Computed values

Q: What does r2SCAN meta-GGA give for the (011) surface plane of monoclinic Ni₃PtSi₄ (space group Pm) (terminated by 2 Si over 2 Ni)?
A: The work function is 4.9 eV.